Computed values

| Crystal | Symmetry | Functional | Heat of formation [eV per atom] |
|---|---|---|---|
| CdBe₄Se₂Te₃ | R3m | PBEsol | -0.45 |
| MgLi₂Cl₄ | Cmmm | HSE06 | -1.96 |